formula	symmetry	case	theory	remark	result
B3 AlAs	-	hydrogen-carbon pair (H<sub>i</sub>–C<sub>As</sub>), charge 0, C3v symmetry, local vibrational mode: the 8th highest of 9, mostly of atoms other than the defect's H and C, in a phonon gap	r2SCAN meta-GGA	-	fractional contribution to the mode's kinetic energy from the largest contributor of 3 aluminum atoms 2.02 Å from the defect's carbon 0.25; kinetic energy distribution (KED) fraction for the 2nd most contributing of 3 Al atoms located 2.02 Å from the defect C 0.25; fraction of the mode's kinetic energy on an Al atom 2.02 Å from the defect's C (3rd largest fraction among 3 such atoms) 0.24; modal KE fraction (nearby As, maximum of 3 values) 0.04; modal KE fraction (nearby As, 2nd highest value of 3) 0.04; mode kinetic energy fraction on the 3rd-largest contributor of 3 nearby As atoms 0.04
monoclinic ZrO<sub>2</sub>	P2<sub>1</sub>/c	oxygen-oxygen pair (O<sub>i</sub>–O<sub>i</sub>), charge +1, at a 3-fold site of O, C1 symmetry, local vibrational mode: the highest of 2, mainly a stretch of O-O	r2SCAN meta-GGA	-	modal KE fraction (O neighbor, 1.39 Å from defect O) 0.51; share of the mode's kinetic energy on the defect's O with the shorter distance to its nearest O 0.42; modal KE fraction (O neighbor, 1.47 Å from defect O) 0.03; mode kinetic-energy fraction on the defect's O with the larger nearest O-O separation 0.03
ordered Hf<sub>0.5</sub>Zr<sub>0.5</sub>O<sub>2</sub>	Pc	strontium-carbon pair (Sr<sub>Hf</sub>–C<sub>O</sub>), polar orthorhombic phase, Hf and Zr in alternate (001) planes, charge -1, at a 3-fold site of O, C1 symmetry, local vibrational mode: the 2nd highest of 2, an asymmetric Hf-C-Zr stretch	r2SCAN meta-GGA	may lie within the host's longitudinal optical band	KE(defect C)/KE(mode) 0.66; fraction of the mode's kinetic energy on a Zr atom 2.17 Å from the defect's C atom 0.02
4H-SiC	P63mc	Ga on Si's site next to Mg on Si's site, 4H polytype, charge 0, Cs symmetry, local vibrational mode: the 2nd highest of 3, mostly of atoms other than the defect's Mg, in a phonon gap	r2SCAN meta-GGA	-	fraction of the mode's kinetic energy on a C atom 2.12 Å from the defect's Mg atom 0.39; fraction of the mode's kinetic energy on a C atom 2.15 Å from the defect's Mg atom 0.22; KE(defect Mg)/KE(mode) 0.03
rhombohedral LaAlO3	R-3c	interstitial H next to interstitial H, charge +2, Ci symmetry, local vibrational mode: the 4th highest of 5, shared by the defect's H and H	r2SCAN meta-GGA	-	fraction of the mode's kinetic energy on the other of the two defect H atoms 0.50; fractional contribution of one of the defect's two hydrogen atoms to the kinetic energy of the mode 0.48; angle of the mode eigenvector to the crystallographic c axis at the second of the defect's two hydrogen atoms 57 °
zinc-blende ZnS	-	hydrogen-aluminum pair (H<sub>i</sub>–Al<sub>Zn</sub>), charge 0, C3v symmetry, local vibrational mode: the 5th highest of 5, in a phonon gap	r2SCAN meta-GGA	-	KE(defect Al)/KE(mode) 0.36; mode kinetic energy fraction on S at 2.58 Å from the defect's Al 0.23; fractional contribution to the mode's kinetic energy from the largest contributor of 3 sulfur atoms 2.31 Å from the defect's aluminum 0.04; kinetic energy distribution (KED) fraction for the 2nd most contributing of 3 S atoms located 2.31 Å from the defect Al 0.03; fraction of the mode's kinetic energy on an S atom 2.31 Å from the defect's Al (3rd largest fraction among 3 such atoms) 0.03; vibration angle of the defect's Al atom from a ⟨111⟩ direction 2 °
wurtzite ZnO	P6<sub>3</sub>mc	sulfur-nitrogen pair (S<sub>O</sub>–N<sub>O</sub>), charge +2, C1 symmetry, local vibrational mode: the 4th highest of 4, an asymmetric Zn-S-Zn stretch, in a phonon gap	r2SCAN meta-GGA	-	KE(defect S)/KE(mode) 0.39; fraction of the mode's kinetic energy on a Zn atom 2.03 Å from the defect's N atom 0.12; fraction of the mode's kinetic energy on a Zn atom 2.02 Å from the defect's N atom 0.07; fraction of the mode's kinetic energy on a Zn atom 2.35 Å from the defect's S atom 0.05; KE(defect N)/KE(mode) 0.04; fraction of the mode's kinetic energy on a Zn atom 2.07 Å from the defect's N atom 0.03
zinc-blende InP	F-43m	phosphorus-magnesium pair (P<sub>In</sub>–Mg<sub>In</sub>), charge 0, C1 symmetry, local vibrational mode: the 2nd highest of 12 found about its light atoms	r2SCAN meta-GGA	further local modes may be missing	KE(defect Mg)/KE(mode) 0.42; kinetic energy fraction of the mode localized on the larger contributor of the 2 P neighbors at 2.51 Å from the defect Mg 0.26; fraction of the mode's kinetic energy on a P atom 2.51 Å from the defect's Mg atom (smaller fraction of 2 such atoms) 0.20; vibration angle of the defect's Mg atom from a ⟨110⟩ direction 3 °
wurtzite GaN	P6<sub>3</sub>mc	vacancy-boron pair (V<sub>Ga</sub>–B<sub>Ga</sub>), charge -1, C1 symmetry, local vibrational mode: the 5th highest of 6 found about its light atoms, in a phonon gap	r2SCAN meta-GGA	-	KE(defect B)/KE(mode) 0.23; mode kinetic energy fraction on N at 1.59 Å from the defect's B 0.21; mode kinetic energy fraction on N at 1.68 Å from the defect's B 0.14; mode kinetic energy fraction on N at 1.64 Å from the defect's B 0.11; mode kinetic energy fraction on N at 1.66 Å from the defect's B 0.10; vibration angle of the defect's B atom with respect to the c-axis 40 °
ZB GaAs	-	oxygen-boron pair (O<sub>As</sub>–B<sub>Ga</sub>), charge -1, Cs symmetry, local vibrational mode: the 3rd highest of 4	r2SCAN meta-GGA	-	KE(defect B)/KE(mode) 0.48; KE(defect O)/KE(mode) 0.45; fraction of the mode's kinetic energy on a Ga atom 1.98 Å from the defect's O atom 0.03; vibration angle of the defect's B atom from a ⟨100⟩ direction 0 °
bixbyite In<sub>2</sub>O<sub>3</sub>	-	oxygen-zirconium pair (O<sub>i</sub>–Zr<sub>In</sub>), charge -1, C1 symmetry, local vibrational mode: the 2nd highest of 5	r2SCAN meta-GGA	-	modal KE fraction (O neighbor, 2.54 Å from defect O) 0.35; modal KE fraction (O neighbor, 2.50 Å from defect O) 0.27; KE(defect O)/KE(mode) 0.11; mode KE fraction on one nearby O 0.05; modal KE fraction (O neighbor, 2.64 Å from defect O) 0.04; modal KE fraction (O neighbor, 2.46 Å from defect O) 0.03
cubic Y<sub>2</sub>O<sub>3</sub>	Ia-3	vacancy-silicon pair (V<sub>O</sub>–Si<sub>Y</sub>), charge +2, C1 symmetry, local vibrational mode: the 2nd highest of 4	r2SCAN meta-GGA	-	KE(defect Si)/KE(mode) 0.44; proportion of the vibrational mode's kinetic energy carried by an O neighbour 1.68 Å away from the Si of the defect (greater share of 2 such neighbours) 0.23; KE(O)/KE(mode) for O at 1.68 Å from defect Si (lower ratio of 2 such atoms) 0.21; proportion of the vibrational mode's kinetic energy carried by an O neighbour 1.69 Å away from the Si of the defect (greater share of 2 such neighbours) 0.04; KE(O)/KE(mode) for O at 1.69 Å from defect Si (lower ratio of 2 such atoms) 0.02; vibration angle of the defect's Si atom from a ⟨111⟩ direction 17 °
hexagonal GeO<sub>2</sub>	-	hydrogen-aluminum pair (H<sub>i</sub>–Al<sub>Ge</sub>), charge 0, C1 symmetry, local vibrational mode: the 4th highest of 6, in a phonon gap	r2SCAN meta-GGA	-	mode kinetic energy fraction on O at 0.98 Å from the defect's H 0.51; KE(defect Al)/KE(mode) 0.13; mode kinetic energy fraction on O at 1.72 Å from the defect's Al 0.07; mode kinetic energy fraction on O at 1.73 Å from the defect's Al 0.07; mode kinetic energy fraction on the larger contributor of 2 nearby Ge atoms 0.07; KE(defect H)/KE(mode) 0.04
molybdenite (MoS<sub>2</sub>)	P6<sub>3</sub>/mmc	carbon-for-sulfur substitution, 2H polytype, at the measured lattice, charge -1, C3v symmetry, local vibrational mode: the 2nd highest of 2, mainly a stretch of Mo-C, degenerate	r2SCAN meta-GGA	-	KE(defect C)/KE(mode) 0.90; fraction of the mode's kinetic energy on a Mo atom 2.04 Å from the defect's C atom 0.04; vibration angle of the defect's C atom with respect to the c-axis 42 °
α-Al<sub>2</sub>O<sub>3</sub>	R-3c	oxygen-gallium pair (O<sub>i</sub>–Ga<sub>Al</sub>), charge +1, C1 symmetry, local vibrational mode: the only one, mainly a stretch of O-O	r2SCAN meta-GGA	-	modal KE fraction (O neighbor, 1.35 Å from defect O) 0.49; KE(defect O)/KE(mode) 0.47; vibration angle of the defect's O atom with respect to the c-axis 80 °
orthorhombic HfO<sub>2</sub>	Pca2<sub>1</sub>	carbon-carbon pair (C<sub>O</sub>–C<sub>O</sub>), charge +4, at a 4-fold site of O, C1 symmetry, local vibrational mode: the 2nd highest of 4	r2SCAN meta-GGA	-	fractional contribution of one of the defect's two carbon atoms to the kinetic energy of the mode 0.73; proportion of the vibrational mode's kinetic energy carried by an O neighbour 1.37 Å away from the C of the defect (greater share of 2 such neighbours) 0.12; KE(O)/KE(mode) for O at 1.37 Å from defect C (lower ratio of 2 such atoms) 0.10; fraction of the mode's kinetic energy on the other of the two defect C atoms 0.03
zinc-blende GaP	-	silicon-silicon pair (Si<sub>Ga</sub>–Si<sub>Ga</sub>), charge +1, C2v symmetry, local vibrational mode: the 2nd highest of 6, shared by the defect's Si and Si	r2SCAN meta-GGA	-	fractional contribution of one of the defect's two silicon atoms to the kinetic energy of the mode 0.32; fraction of the mode's kinetic energy on the other of the two defect Si atoms 0.22; mode KE fraction on one P at 2.28 Å from defect Si (max. of 4 values) 0.15; kinetic energy fraction of the mode localized on the 2nd largest contributor of the 4 P neighbors at 2.28 Å from the defect Si 0.10; squared amplitude of the normalised mass-weighted eigenvector on a P atom 2.28 Å from the defect Si, 3rd largest of 4 such values 0.10; 4th largest fractional contribution to the mode kinetic energy among the 4 P neighbours 2.28 Å away from the Si of the defect 0.07
2H-WSe<sub>2</sub>	-	nitrogen-chlorine pair (N<sub>Se</sub>–Cl<sub>Se</sub>), 2H polytype, at the measured lattice, charge 0, C3v symmetry, local vibrational mode: the 2nd highest of 3	r2SCAN meta-GGA	-	KE(defect N)/KE(mode) 0.91; KE(defect Cl)/KE(mode) 0.04; vibration angle of the defect's N atom with respect to the c-axis 1 °
cuprite Cu<sub>2</sub>O	-	hydrogen-chlorine pair (H<sub>i</sub>–Cl<sub>O</sub>), charge 0, C1 symmetry, local vibrational mode: the 2nd highest of 3	r2SCAN meta-GGA	the structure may be metastable in r2SCAN; may depend on the cell's size and k-points	KE(defect H)/KE(mode) 0.99; vibration angle of the defect's H atom from a ⟨110⟩ direction 5 °
zinc-blende ZnSe	-	phosphorus-for-selenium substitution, charge -1, Td symmetry, local vibrational mode: the only one, 3-fold degenerate	r2SCAN meta-GGA	-	KE(defect P)/KE(mode) 0.79; mode KE fraction on one Zn at 2.29 Å from defect P (max. of 4 values) 0.05; kinetic energy fraction of the mode localized on the 2nd largest contributor of the 4 Zn neighbors at 2.29 Å from the defect P 0.05; squared amplitude of the normalised mass-weighted eigenvector on a Zn atom 2.29 Å from the defect P, 3rd largest of 4 such values 0.05; 4th largest fractional contribution to the mode kinetic energy among the 4 Zn neighbours 2.29 Å away from the P of the defect 0.05
cubic BAs	F-43m	carbon-arsenic pair (C<sub>As</sub>–As<sub>B</sub>), charge -1, C3v symmetry, local vibrational mode: the highest of 4, 2-fold degenerate	r2SCAN meta-GGA	the cell may be too small; may depend on the cell's size and k-points	KE(defect C)/KE(mode) 0.59; mode KE fraction on one B at 1.64 Å from defect C (max. of 3 values) 0.13; kinetic energy fraction of the mode localized on the 2nd largest contributor of the 3 B neighbors at 1.64 Å from the defect C 0.13; squared amplitude of the normalised mass-weighted eigenvector on a B atom 1.64 Å from the defect C, 3rd largest of 3 such values 0.13
monoclinic Ga<sub>2</sub>O<sub>3</sub>	-	oxygen-silicon pair (O<sub>i</sub>–Si<sub>Ga</sub>), charge +1, at a 4-fold site of Ga and a 3-fold site of O, Cs symmetry, local vibrational mode: the 3rd highest of 5	r2SCAN meta-GGA	-	KE(defect Si)/KE(mode) 0.42; proportion of the vibrational mode's kinetic energy carried by an O neighbour 1.63 Å away from the Si of the defect (greater share of 2 such neighbours) 0.27; KE(O)/KE(mode) for O at 1.63 Å from defect Si (lower ratio of 2 such atoms) 0.26
diamond-cubic Ge	-	antimony-carbon pair (Sb<sub>Ge</sub>–C<sub>Ge</sub>), at the measured lattice, charge +1, C3v symmetry, local vibrational mode: the highest of 2, 2-fold degenerate	r2SCAN meta-GGA	-	KE(defect C)/KE(mode) 0.94
zinc-blende CdTe	F-43m	P on Te's site next to interstitial H, charge 0, C3v symmetry, local vibrational mode: the 4th highest of 4	r2SCAN meta-GGA	the structure may be metastable in r2SCAN	KE(defect P)/KE(mode) 0.72; mode KE fraction on one Cd at 2.54 Å from defect P (max. of 3 values) 0.07; kinetic energy fraction of the mode localized on the 2nd largest contributor of the 3 Cd neighbors at 2.54 Å from the defect P 0.07; squared amplitude of the normalised mass-weighted eigenvector on a Cd atom 2.54 Å from the defect P, 3rd largest of 3 such values 0.07; KE(defect H)/KE(mode) 0.02; vibration angle of the defect's P atom from a ⟨111⟩ direction 0 °